Simulation summary

## the gas-phase abstraction Mo((CH3)3CN)2(N(CH3)2)2 + CH3 → Mo((CH3)3CN)2(CH3NCH2)(N(CH3)2) + CH4
transition-state theory with Eckart tunneling on ωB97M-V//ωB97X-D3(BJ) results
remark: not checked against measurements
log10 of the reaction efficiency k/k_coll at 100 °C in the high-pressure limit: -8.6
log10 of the reaction efficiency k/k_coll at 200 °C in the high-pressure limit: -7.8
log10 of the reaction efficiency k/k_coll at 300 °C in the high-pressure limit: -7.3
log10 of the reaction efficiency k/k_coll at 400 °C in the high-pressure limit: -6.9